Computed values

At the r²SCAN level, ZrPdGe(010) (space group Pnma) (7.9-Å-thick slab) shows an average nearest-neighbor distance ⟨dNN⟩ of 2.589 Å, a film thickness (nucleus to nucleus) of 6.302 Å and a minimum nearest-neighbour distance of 2.467 Å.

At the N12 level, a cadmium substitutional on copper in stannite Cu2HgGeS4 (space group I-42m) (substitution level 1/8) shows a computed ε(lowest unoccupied) − ε(highest occupied) of 0.000 eV.

According to HSE12s, WSnS3Se(110) (space group Imm2) (15.3-Å-thick slab) has an electronic density of states near the Fermi level (within about 0.2 eV) of 0.185 states/eV per atom.

At the HSE06+D3 level, a sheet of MgS2C2O6F6 (space group R-3) (2 layers) shows a CBM effective mass of 0.94 m_0.

According to HSE, Ru2PtAg (space group R3m) has an electronic density of states near the Fermi level (within about 0.2 eV) of 0.598 states/eV per atom and a mean Fermi velocity ⟨vF⟩ of 6.893 10⁵ m/s.

According to HSE06+D3(BJ), a neutral niobium antisite on the molybdenum site in Nb2MoSe6 (space group P-1) (36-atom supercell, referenced to the pure elements) (remark: doubtful: it includes the strain energy of another functional's geometry) has a formation energy E_f of -1.07 eV.

At the r²SCAN level, Ga substituting for Zn (site 1 of 3) in Mg2Zn5O7 (space group C2/m) (1 in 15) shows a computed largest energy gap near the Fermi level of 2.120 eV and a computed ε(lowest unoccupied) − ε(highest occupied) of 0.000 eV.

At the GGA-PBEsol level, BaIr2BAs(100) (space group I4mm) (9.9-Å-thick slab) shows an E_surf of 1.39 J/m^2.